Calculations on rhombohedral ordered Ga₀.₂Al₀.₈As (space group R3m, rhombohedral) (biaxial ε_∥ = +3.6%, (0001) plane) with PBE yield an energy relative to the unstrained cell of 26.50 meV/atom and a mean in-plane stress, positive in tension of 4.741 GPa.
Calculations on orthorhombic In₂Ba₂O₅ (space group Ima2, orthorhombic) (-2% uniaxial strain parallel to [100]) with PET-OMat-S (machine-learned potential) yield an energy relative to the unstrained cell of 2.132 meV/atom and a uniaxial stress, positive in tension of -1.781 GPa.
With PET-OMAD-S (machine-learned potential), we obtain for cubic ordered BaZr₀.₅Ti₀.₅O₃ (space group Fm3̄m, cubic) (-1% uniaxial strain parallel to [110]) an energy relative to the unstrained cell of 1.031 meV/atom and a uniaxial stress, positive in tension of -2.473 GPa.
Calculations on orthorhombic SiO₂ (space group Ama2, orthorhombic) (biaxial ε_∥ = +2%, (100) plane) with MACE-MPA-0 (machine-learned potential) yield an energy relative to the unstrained cell of 2.538 meV/atom and a mean in-plane stress, positive in tension of 1.319 GPa.
Calculations on MgCu2Se2 (space group P-4m2) (-0.5% uniaxial strain along [100]) with PBEsol yield an energy relative to the unstrained cell of 0.102 meV/atom and a uniaxial stress, positive in tension of -0.333 GPa.
With PBE+D3(BJ), we obtain for monoclinic Sb₄OSe₄Te (space group Cm, monoclinic) (-1.5% equibiaxial strain in (100), other strain components zero) an energy relative to the unstrained cell of 3.794 meV/atom and a mean in-plane stress, positive in tension of -1.565 GPa.
Calculations on α-MgSO₄ (-0.75% uniaxial strain parallel to [010]) with PET-MAD-S 1.6 (machine-learned potential) yield an energy relative to the unstrained cell of 0.231 meV/atom and a uniaxial stress, positive in tension of -0.900 GPa.
Calculations on a two-dimensional structure of SnO (biaxial in-plane strain ε = +1.5%) with PBE yield an energy relative to the unstrained cell of 3.113 meV/atom and a mean in-plane stress, positive in tension of 1.002 N/m.
Calculations on HfWTi2O8 (space group Pm) (+0.5% biaxial strain in the (001) plane) with PBEsol yield an energy relative to the unstrained cell of 0.405 meV/atom and a mean in-plane stress, positive in tension of 1.388 GPa.
With r²SCAN, we obtain for a two-dimensional structure of MoW₂S₃Se₃ (uniaxial strain ε_yy = +2.4%, y in-plane and ⊥ shortest lattice vector) an energy relative to the unstrained cell of 6.591 meV/atom and a uniaxial stress, positive in tension of 2.890 N/m.
With PBEsol, we obtain for elpasolite (AlNaK₂F₆) (biaxial ε_∥ = -1.5%, (111) plane) an energy relative to the unstrained cell of 1.786 meV/atom and a mean in-plane stress, positive in tension of -1.459 GPa.
Calculations on SnSi5C6 (space group P3m1) (-2.4% biaxial strain in the (0001) plane, other dimensions held) with PET-OMat-S (machine-learned potential) yield an energy relative to the unstrained cell of 21.14 meV/atom and a mean in-plane stress, positive in tension of -13.04 GPa.
Calculations on tetragonal NbP (space group I4₁md, tetragonal) (biaxial ε_∥ = -2%, (001) plane) with PET-MAD-S 1.6 (machine-learned potential) yield an energy relative to the unstrained cell of 12.96 meV/atom and a mean in-plane stress, positive in tension of -6.701 GPa.
Calculations on Ba2HgCuO4 (space group P4/mmm) (+1.6% biaxial strain in the (100) plane) with PET-OMat-S (machine-learned potential) yield an energy relative to the unstrained cell of 3.560 meV/atom and a mean in-plane stress, positive in tension of 1.871 GPa.
Calculations on tetragonal Cd₃SiO₅ (space group P4/nmm, tetragonal) (biaxial ε_∥ = +0.5%, (001) plane) with MACE-MPA-0+D3(BJ) (machine-learned potential) yield an energy relative to the unstrained cell of 0.250 meV/atom and a mean in-plane stress, positive in tension of 0.593 GPa.
With PET-MAD-S 1.6 (machine-learned potential), we obtain for tetragonal Nb₃Zr₃C₂N₄ (space group P4mm, tetragonal) (biaxial ε_∥ = -1.5%, (001) plane) an energy relative to the unstrained cell of 9.279 meV/atom and a mean in-plane stress, positive in tension of -8.775 GPa.